Computed values

Compound & Space group & Method & Remark & Bulk-to-shear modulus ratio & Longitudinal elastic wave velocity (vl) [km/s] & Transverse speed of sound [km/s] & Debye velocity [km/s] & θD [K] & Amorphous limit of the lattice thermal conductivity [W/m-K] \\
\hline
tetragonal Zr2MoB2 & #127 & r2SCAN & metallic, and in good metals electrons carry most of the heat & 1.54 & 7.16 & 4.22 & 4.68 & 581 & 1.5 \\